Simulation summary

bare TiN(100), H2O adsorbed on a full inhibitor layer of butanal (bound by butanal → C4H7O* + ½ H2; 5.6 per nm²), 1.78 nm² cell; r2SCAN+rVV10 (remark: this method missed its lab check on layers' densities and losses; includes a rearrangement of the surface); molecular adsorption energy (negative if bound) -1.09 eV
amorphous SiO2 with 4.1 F per nm², (1-ethyl-1,4-cyclohexadiene)(ethylbenzene)ruthenium adsorbed, 1.45 nm² cell; r2SCAN+rVV10 (remark: not checked against measurements; crowded by its periodic images; one patch of a glass that a learned potential made; the slab has a lower form); molecular adsorption energy (negative if bound) -0.83 eV
bare W(110) surface, H2O adsorbed on a full inhibitor layer of trimethylamine (bound by NMe3 → C3H8N* + ½ H2; 3.4 per nm²), supercell area of 1.48 nm²; RPBE//r2SCAN+rVV10 (remark: r2SCAN+rVV10 missed its lab check on layers' densities and losses); molecular adsorption energy (negative if bound) 0.17 eV
bare Ru(0001) surface, TiI4 adsorbed on a full inhibitor layer of butanethiol (bound by BuSH → C4H9S* + ½ H2; 5.7 per nm²), less one molecule per cell,, supercell area of 1.57 nm²; optB88-vdW//r2SCAN+rVV10 (remark: not checked against measurements; the adsorbed precursor is ionized, so this holds only at about one per cell); molecular adsorption energy (negative if bound) -1.15 eV